With PET-OMAD-S (machine-learned potential), we obtain for TaAuAl in I4mm, No. 107 (remark: without LO-TO splitting) a highest optical phonon frequency at Γ of 306 1/cm.
With DFT-LDA, we obtain for LiLuS<sub>2</sub> in I4<sub>1</sub>/amd, No. 141 an E<sub>f</sub> of -1.97 eV atom⁻¹.
With PET-OMat-S (machine-learned potential), we obtain for VFeBi in P6<sub>3</sub>/mmc, No. 194 (remark: without LO-TO splitting) a highest optical phonon frequency at Γ of 193 1/cm.
Calculations on Sn3Si5 in R3m (at 8 GPa) with rev-vdW-DF2 yield an atomic volume of 23.5 Å3/atom.
Calculations on Mg4PtAgGe2 in P-6m2 with DFT (r2SCAN) yield an atomic volume of 18.5 Å3/atom.
Calculations on Ag2SiS3 in Cc with DFT (r2SCAN) yield a min. optical phonon freq. at Γ (imag. as negative) of 23.12 1/cm, an orientationally averaged electronic relative permittivity ε<sub>r</sub>,∞ of 6.228 and an isotropically averaged refractive index n(λ → ∞) of 2.496.
With DFT (PBEsol), we obtain for Ga3Sn in Pm-3m a theoretical bandgap of 0.00 eV.
Calculations on ordered AlP<sub>0.4</sub>As<sub>0.6</sub> in C2, No. 5 with SevenNet-0 (machine-learned potential) yield an E<sub>f</sub> of -0.56 eV atom⁻¹.